Computed values

At the DFT-PBEsol level, tetragonal Hf₅Zn₃ (space group P4/mmm) (-3% biaxial strain in the (001) plane) (remark: doubtful: the k-mesh, or the interpolation on it, may be too coarse) shows a density of electronic states g(E) within roughly 0.2 eV on either side of the Fermi level of 0.677 states/eV per atom.